Computed values

formula, system, functional, remark, result
Ru(Me-amd)(CO)2 adsorbed on Al/Ru-terminated RuAl(110), "Me-amd: N,N'-dimethylacetamidinate", rev-vdW-DF2, -, Bader charge on the adsorbate (net) -1.28 e; adsorption-induced work function shift Δφ for a surface area of 1.77 nm² per adsorbate -0.28 eV; highest harmonic vibrational frequency of the adsorbate 3035 cm-1
Si2Cl6 adsorbed on Si-terminated NbSi2(10-12) precovered with 13.7 F per nm², 1.53 nm² cell, rev-vdW-DF2, the surface itself rearranges; may include a further rebuilding of the surface, Bader charge on the adsorbate (net) 0.05 e; adsorption-induced work function change -0.21 eV; highest harmonic vibrational frequency of the adsorbate 594 cm-1